vdW-DF2 run on trigonal SbSe2 (space group P-3m1) (remark: doubtful: it relaxed to a cell whose proportions differ from the given one's by over 8%) finished: mean atomic volume = 29.6 Å³ per atom
MS1 run on hexagonal HfAuAl (space group P-6m2), (11-20) slab, film 11.0 angstroms in thickness finished: average DOS within approximately ±0.2 eV of the Fermi level = 0.709 states/eV per atom
MS-PBEl run on cubic Sc2PdCu (space group Fm-3m), neutral V_Pd center, supercell of 32 atoms finished: average DOS within approximately ±0.4 eV of the Fermi level = 0.698 states/eV per atom
r²SCAN+rVV10 run on orthorhombic TaIr (space group Pmma), Mn_Ir center (site 1 of 2), 1 in every 12 substituted finished: average DOS within approximately ±0.4 eV of the Fermi level = 0.764 states/eV per atom
HSE06 hybrid DFT run on tetragonal Sc3CoZn2 (space group P4/mmm), neutral Sc_Co center, 24-atom simulation cell, with respect to the elemental phases (remark: doubtful: it includes the strain energy of another functional's geometry) finished: energy of formation = 2.82 eV
HSE06 hybrid DFT run on monoclinic Pt6Ni2Al (space group C2/m), (001) slab, film 7.7 angstroms in thickness finished: calculated bandgap energy = 0.00 eV
r2SCAN meta-GGA run on V3Ru2Ga2 (space group R-3m), (10-11) surface, 7.2 Å film finished: calculated bandgap energy = 0.00 eV
SCAN+rVV10 run on hexagonal TiNbAl (space group P6_3/mmc), (11-20) slab, film 9.2 angstroms in thickness finished: E_vac − E_F = 4.63 eV